1. Pb$_{2}$CSe$_{2}$ (I$\bar{4}$m2, no. 119), As substitutional on C (As$_\text{C}$), on 1 of 5 sublattice sites: revPBE+D3(BJ) (remark: doubtful: it includes the strain energy of another functional's geometry) substitution energy E$_{sub}$ -2.34 eV
2. PdCo$_{3}$Ni$_{3}$AgIn$_{4}$ (Pm, no. 6): SevenNet-0 (machine-learned potential) mean atomic volume 16.8 Å³/atom
3. NbVW$_{2}$S$_{7}$Se (Pm, no. 6): PBE+D3(BJ) crystallographic density D$_{x}$ 6.358 g/cm³, nearest-neighbor distance averaged over all atoms 2.402 angstrom, a-axis length 5.553 angstrom, b lattice parameter 3.201 angstrom, c-axis lattice parameter 11.97 angstrom, conventional unit cell angle β 90.02 degrees
4. La$_{3}$Si$_{2}$ (P4/mbm, no. 127): r2SCAN+D3(BJ) N(E) within ~0.4 eV of E$_{F}$ 0.910 states/eV per atom
5. TiNiSi$_{2}$, (001)-oriented film, ~10 Å thick, indexed on the ordered crystal's axes, outermost Ti replaced by Ta: PW91 N(E) within ~0.2 eV of E$_{F}$ 0.636 states/eV per atom
6. (110)-oriented YInN$_{2}$ surface (P4/mmm, no. 123), t$_{film}$ = 7.2 Å: PBE (remark: doubtful: it includes the strain energy of another functional's geometry) surface energy per unit area 0.77 J m-2
7. TaNb3AsP3 (Cm), neutral P-on-Nb antisite (site 1 of 3), 24-atom cell, from the pure elements: PBE energy of formation 3.93 eV
8. WSSe (P$\bar{3}$m1, no. 164), 2D sheet, layer count 3: HSE06@PBE (remark: doubtful) CBM depth below vacuum 3.93 eV